{"formula": "InAsS4", "sg": "I-4", "case": "Sn-for-In substitution", "xc": "r2SCAN+rVV10 with HSE06 band edges", "remark": "further charges may be stable", "emission width at 300 K (hole capture at charge -1) [eV]": 0.48}